With r2SCAN+rVV10, we obtain for tetragonal (P42/nmc) HfO2 with Y on 6.25% of the cation sites and compensating vacancies on 1.56% of the O sites (clamped to the polar phase's (111) plane at -1% biaxial strain, in its own lowest orientation, one quasi-random Hf30Y2O63 cell) (remark: the tetragonal cell is distorted, and is tetragonal only on average) an average AIM (Bader) charge of Y of 2.26 e, an average AIM (Bader) charge of Hf of 2.73 e and an average AIM (Bader) charge of O of -1.37 e.
Experimentally, NiSi (Pnma) has a work function of 4.84 eV (approximate value). With optB88-vdW//rev-vdW-DF2, we obtain for the orthorhombic nickel monosilicide(102) surface [Pnma] (outer planes as cut: Ni/Si/Ni/Ni at depths of 0.0/0.1/0.6/1.3 Å, axes: 5.2 × 3.4 × 5.6 Å) (remark: not checked against measurements) a WF of 4.64 eV.
With r2SCAN ΔSCF on r2SCAN+rVV10 geometries, we obtain for a Mg atom (bonded to 6 C, and to 2 O of the surface) of intact adsorbed MgCp2 on HfO$_2$($\bar{1}$11) (monoclinic, hydroxylated, 2.3 terminal OH nm⁻² + 2.3 bridging OH nm⁻²) (surface coverage 0.76 nm⁻²) (remark: not checked against measurements; partly dissociated, with a bond stretched by over 18%) a core-level Mg 2p3/2 binding-energy shift (relative to Mg bonded to 10 C in gaseous MgCp2) of -1.26 eV, an initial-state part of the Mg 2p3/2 shift (relative to Mg bonded to 10 C in gaseous MgCp2) of -0.21 eV and a final-state (screening) part of the Mg 2p3/2 shift (relative to Mg bonded to 10 C in gaseous MgCp2) of -1.05 eV.
With optB88-vdW//r2SCAN+rVV10, we obtain for the reaction HfCl4 → HfCl3* + Cl* at a full inhibitor layer of (dimethylamino)trimethylsilane (bound by SiMe3(NMe2) + H* → SiC3H9* + C2H7N; 3.4 per nm²), less one molecule per cell, on amorphous InGaZnO4 with 6.9 OH per nm² (1.16 nm² cell) (remark: not checked against measurements; one patch of a glass that a learned potential made; the slab has a lower form) a reaction energy from the separated reactants to the adsorbed products of -1.83 eV.
Calculations on the gas-phase dissociation AlCl2(NSi2H6)⁺ → AlCl2 + NSi2H6⁺ (rearranged) with ωB97M-V//ωB97X-D3(BJ) (remark: not checked against measurements) yield a D(0 K) of 1.12 eV.
With r²SCAN, we obtain for slip by [100] on (001) in CoSi [P213] (between atomic planes 1.28 Å apart) a modulus of the Burgers vector for this slip of 4.383 Å.
With HISS + transition-state theory with a kT/h prefactor, we obtain for a Si dangling bond (backed by two O and one Ge) near the interface of SiO2 on Ge(001) (1.1 Å into the amorphous SiO2 from interface 2, total charge +1, reaction: Si-H + H on an anion → bare Si + H2) (remark: one path at one site in one model; the bonds that change differ from those named; the reactants have a lower arrangement; the same calculation in HSE06 missed its lab check) a log10(k$_f$/s⁻¹) with zero-point energy correction at 125 °C of 4.5 and a log10(k$_f$/s⁻¹) with zero-point energy correction at 400 °C of 8.2.
With r2SCAN+rVV10, we obtain for a slab model of the monoclinic Hf$_{0.5}$Zr$_{0.5}$O$_2$ (001) surface (P21/c, free-standing, 6 cation layers) (alternating Hf and Zr planes, 1 O adsorbed as peroxide on each surface per 27 Å² cell) (remark: not checked against measurements; rough) a triplet–singlet energy difference (positive when the singlet is lower) of 3.1 eV.
Calculations on an O atom (bonded to 1 In and 3 Ga at 1.93 to 2.33 Å) in amorphous indium-gallium oxide (1:2 In:Ga) (no defects, quench #2) with HSE06 on r2SCAN geometries (remark: such values missed their lab check; a learned potential made the glass) yield a ¹⁷O QCC (C_Q) of 2.64 MHz.
With HSE06 ΔSCF on r2SCAN geometries, we obtain for a Zn atom (neighbours O at 1.98, 2.00, 2.11, 2.14 and 2.24 Å; nearest metal Ga at 2.85 Å; 2.56 Å from the defect) at interstitial H (charge +1; as a hydroxyl; nearest metals Ga at 2.4 Å, In at 2.5 Å, Zn at 2.6 Å, In at 2.6 Å and Zn at 3.0 Å) in amorphous In-Ga-Zn-O (In:Ga:Zn = 2:1:1) (remark: not checked against measurements; a learned potential made the glass; without the cell's charged background, about 0.2 eV higher per unit of positive charge) a Zn 2p XPS binding energy shift vs. the mean over Zn atoms in the defect-free film of 0.13 eV.
Calculations on the gas-phase reaction Al(CH3CH(CH2)CH3)2(Me-amd) → Al(CH3CH(CH2)CH2)(Me-amd) + CH3CH(CH3)CH3 (Me-amd: N,N'-dimethylacetamidinate) with ωB97M-V//PBE0-D3(BJ) (remark: not checked against measurements) yield a molar enthalpy of reaction at 298 K of 93.9 kJ/mol.
With ωB97X-D3(BJ), we obtain for gaseous NF2Cl (name: chlorodifluoroamine) a zero-point energy of 0.253 eV.
With transition-state theory on r2SCAN+rVV10, we obtain for the reaction SiH2(g) + NH2* → NH(SiH3)* (insertion in a surface bond) at a surface Ga atom on H-passivated GaN(0001), except at the reaction site (H coverage of 3/4 monolayer, adjacent Ga-H group, surface supercell of 1.05 nm²) (remark: not checked against measurements; a higher saddle may lie on the way; the surface rearranged as it relaxed) a log10 k (s⁻¹) for barrier crossing from the adsorbed state, 700 °C of -1.9, a log10 k (s⁻¹) for barrier crossing from the adsorbed state, 900 °C of 0.8 and a log10 k (s⁻¹) for barrier crossing from the adsorbed state, 1100 °C of 2.8.
With scalar-relativistic MP2, we obtain for an isolated V⁰–Pb⁰ atom pair (ΔE = E$_{pair}$ − ΣE_atom, lowest electronic state identified) (remark: not checked against measurements; lacks spin-orbit coupling, which matters here; less sure, as one determinant describes the pair poorly) a pair interaction energy at an interatomic distance of 1.6 Å of 16.79 eV.
With RPBE on r2SCAN geometries, we obtain for amorphous W$_{50}$Si$_{20}$N$_{30}$ with one added Ir atom (initially placed in the largest voids and relaxed, averaged over sites) (remark: not checked against measurements; a learned potential made the glass) a solution energy relative to bulk Ir of 0.37 eV.
Calculations on the SiH$_4$* + Br* -> SiH$_3$* + HBr* step on the Si-terminated C54-TiSi$_2$(111) slab with r2SCAN+rVV10//rev-vdW-DF2 (remark: the same calculation in rev-vdW-DF2 missed its lab check; a pose with a barely broken bond is lower) yield an E$_a$ relative to separately adsorbed reactants of 0.92 eV.